{"compound": "orthorhombic Pb₂OF₂", "space_group": "Pnma", "method": "hybrid DFT (HSE06)", "calculated Eg [eV]": 3.85}